{"formula": "ordered Mg0.5Zn0.5Te", "sg": "No. 62", "case": "neutral V_Zn, 32-atom cell, from the pure elements", "xc": "r2SCAN+D3(BJ)", "remark": "doubtful: it includes the strain energy of another functional's geometry", "formation energy E_f [eV]": 2.8}